| compound | system | functional | remark | coverage-induced shift of the transition-state energy from its clean-surface value, both relative to the gas phase [eV] |
|---|---|---|---|---|
| the reaction HCOOH* → CHOH* + O* on Mo(110) precovered with 2.3 (EtCp) per nm² | 1.75 nm² cell | RPBE//rev-vdW-DF2 | the clean surface's cell may differ in width | 0.52 |
| reaction Co(EtCp)2* → Co(cyclo[C(CHCH3)CHCHCHCH])(EtCp)* + H* on Si-terminated CoSi2(111) precovered with 16.1 Si per nm² | A = 1.49 nm² | rev-vdW-DF2 | this method missed its lab check on clean surfaces' barriers; it binds differently on the clean surface | 0.08 |
| the reaction Ir(hfac)(CO)2* → Ir(hfac)(CO)* + CO* on Ir(211) precovered with 2.2 Si per nm² | 1.82 nm² cell, hfac: hexafluoroacetylacetonate | rev-vdW-DF2 | this method missed its lab check on clean surfaces' barriers; it binds differently on the clean surface | 0.82 |
| reaction Ru(CH3)Cp(CO)2* → RuCp(CO)2* + CH3* on Ru(0001) precovered with 10.1 O per nm² | A = 1.59 nm² | r²SCAN+rVV10//rev-vdW-DF2 | the same calculation in rev-vdW-DF2 missed its lab check on clean surfaces' barriers; it binds differently on the clean surface | 2.58 |